DFT results

r2SCAN+rVV10 gives Os2Ge3 in P-4c2, No. 116 a formation enthalpy of -0.1 eV atom⁻¹.

r2SCAN+rVV10 gives Th3GeTe2 in Fddd a formation enthalpy of -1.2 eV atom⁻¹.

r²SCAN predicts that Lu2Ir3Si in R-3m has a formation enthalpy of -1.1 eV atom⁻¹.

r²SCAN predicts that Li3PdCu3 in P63/m has a formation enthalpy of -0.1 eV atom⁻¹.

r²SCAN gives FeIn17Mo3O36 in P1, No. 1 a formation enthalpy of -1.9 eV atom⁻¹.

HSE06 gives Sr16MnCr7Sb8O48 in I4/m a formation enthalpy of -2.4 eV atom⁻¹.

r²SCAN predicts that Ho2Hf2O7 pyrochlore has a formation enthalpy of -3.9 eV atom⁻¹.

r²SCAN predicts that Fe4AlSi3 in P4/mmm, No. 123 has a formation enthalpy of -0.3 eV atom⁻¹.

HSEsol gives Mg3HgCd8Te12 in P1, No. 1 a formation enthalpy of -0.6 eV atom⁻¹.

HSE06 gives ZnSnAsP in I2_12_12_1, No. 24 a formation enthalpy of -0.3 eV atom⁻¹.

r2SCAN+U predicts that α-MnMoO4-type CrVO4 in C2/m, No. 12 has a formation enthalpy of -2.4 eV atom⁻¹.

r²SCAN gives RaMn2As2 in I4/mmm, No. 139 a formation enthalpy of -0.9 eV atom⁻¹.

r2SCAN+U gives Sr16RuV7O32 in C2/m, No. 12 a formation enthalpy of -2.9 eV atom⁻¹.

r²SCAN predicts that ZrNbN2 in P4/mmm, No. 123 has a formation enthalpy of -1.5 eV atom⁻¹.

r²SCAN predicts that Y4GaGe3 in Pmm2, No. 25 has a formation enthalpy of -0.9 eV atom⁻¹.

r²SCAN predicts that V3Zn in Pm-3n, No. 223 has a formation enthalpy of 0.0 eV atom⁻¹.